First-principles data

formula & symmetry & functional & result & expt. \\
\hline
In3Au2Sr2 & C2/m, No. 12 & r2SCAN & unscreened Drude ħω_p 4.44 eV; minimum unscreened ħω_p over polarizations 3.33 eV; energy of the lowest plasmon mode 10.56 eV; −Re(ε)/Im(ε) at a wavelength of 633 nm 0.64; absorptance averaged over the solar spectrum in the opaque limit 33 %; visible light transmittance of a 10 nm film 29 % & - \\
ordered CsMg0.5Hg0.5I3 & P1, No. 1 & r2SCAN+rVV10 & V_zz at the Mg nucleus 1.01 ×10²¹ V/m²; asymmetry parameter of the electric field gradient at Mg 0.85; absolute value of eQV_zz/h at the magnesium nucleus 4.85 MHz; highest-frequency Mg NQR line 1.32 MHz & - \\
SnInFe3S2 & R-3m, No. 166 & r2SCAN & magnetic polarization J 0.69 T; spin polarisation at the Fermi level 15 % & - \\
Hf2ScYP4 & P2/m, No. 10 & r2SCAN & DOS at E_F 0.36 per eV per atom & - \\
AgY5S4 & C2/m, No. 12 & r2SCAN & elastic stiffness C11 130 GPa; elastic stiffness C12 75.7 GPa; elastic stiffness C13 53.2 GPa; elastic stiffness C22 150 GPa; elastic stiffness C23 40.9 GPa; elastic stiffness C33 153 GPa & - \\
Cu5Sb & Cmmm & r2SCAN & shear modulus of elasticity 41.7 GPa; Young's modulus E 113 GPa; Poisson's ratio ν 0.36; ρ 9.11 g/cc; hydrostatic bulk modulus 130 GPa; elastic anisotropy (universal index) 0.54 & Cu5Sb (horsfordite): density 8.81 g/cm³ \\
ordered Mg0.25Hg0.75Se & P-43m, No. 215 & r2SCAN+rVV10 & elastic stiffness C11 61.9 GPa; elastic stiffness C12 47.5 GPa; elastic stiffness C44 20.2 GPa & - \\
InCu4Sc & F-43m, No. 216 & r2SCAN & K_0 128 GPa & - \\